First-principles data

With DFT-r2SCAN, we obtain for an O vacancy with added 2 H near the interface of amorphous La2O3 on amorphous SiO2 (1.8 Å into the amorphous La2O3 from interface 1) (remark: one site in one model; shallow levels aren't counted; the passivant doesn't stay bonded at the defect; the defect moves or rebonds away from this site; includes a wider rearrangement of the stack; a stable charge may be missing; its depth differs with its charge) a stable charge state at the VBM of amorphous La₂O₃ of 4 e and a charge state of lowest formation energy at the conduction band minimum of amorphous La₂O₃ of -1 e.